DFT results

DD-RSH-CAM run on alpha-GeSe [Pnma], Nb on Ge's site finished: nearest-neighbor Nb-Se distance (charge state +2) = 2.63 Å, Nb dopant offset from the lattice site at q = +2 = 0.56 Å, nearest-neighbor Nb-Se distance (charge state +1) = 2.62 Å, Nb dopant offset from the lattice site at q = +1 = 0.56 Å, nearest-neighbor Nb-Se distance (charge state 0) = 2.62 Å, Nb dopant offset from the lattice site at q = 0 = 0.81 Å
r²SCAN+rVV10 run on antimonselite (Sb2Se3), Nb_Sb defect, Wyckoff 4c, CN = 6 (Se), d_avg = 2.95 Å (remark: this charge state isn't settled) finished: nearest-neighbor Nb-Se distance (charge state -2) = 2.62 Å, Nb dopant offset from the lattice site at q = -2 = 0.13 Å, nearest-neighbor Nb-Se distance (charge state -4) = 2.74 Å, Nb dopant offset from the lattice site at q = -4 = 0.63 Å